When AlPO4 (F-43m) (on the lattice of AlVO4) is calculated with PET-OMAD-S (machine-learned potential), the lowest zone-center optical phonon frequency (negative if imaginary) is 180.5 cm⁻¹. We ran DFT-HSE06 on the Li-Tl compound Li$_{3}$Tl (Fm$\bar{3}$m) (at 1.5 GPa) and found that its lowest zone-center optical phonon frequency (negative if imaginary) is 199.6 cm⁻¹. When the Mg-Au-Pd compound Mg$_{6}$Au$_{2}$Pd (P$\bar{3}$m1) is calculated with MACE-MPA-0 (machine-learned potential), the lowest zone-center optical phonon frequency (negative if imaginary) is 34.68 cm⁻¹. We ran DFT-HSE06 on the Ti-Co-Al compound TiCoAl$_{5}$ (P4/mmm) and found that its lowest zone-center optical phonon frequency (negative if imaginary) is 195.1 cm⁻¹. We ran DFT-PBEsol on Nb$_{3}$MoSi$_{2}$Ge$_{2}$ (Pmm2) and found that its lowest zone-center optical phonon frequency (negative if imaginary) is 65.97 cm⁻¹. When the Nb-W-Al compound NbWAl (I4mm) is calculated with DFT-PBEsol, the lowest zone-center optical phonon frequency (negative if imaginary) is 196.7 cm⁻¹, the phonon resistivity ρ$_{ph}$ perpendicular to c at room temperature is 37.51 μΩ·cm, the e-ph resistivity at room temperature (I ∥ c) is 28.86 μΩ·cm, the λ$_{ep}$ is 0.386 and the mean free path l$_{e}$ of conduction electrons at room temperature is 5.260 nm. We ran DFT (LDA) on Cl (I4/m) and found that its lowest zone-center optical phonon frequency (negative if imaginary) is -28.35 cm⁻¹. We ran SevenNet-l3i5 (machine-learned potential) on scandium palladium copper germanide (ScPdCuGe$_{2}$) (I$\bar{4}$m2) (-1.2% biaxial strain in the (001) plane) and found that its lowest zone-center optical phonon frequency (negative if imaginary) is 71.15 cm⁻¹.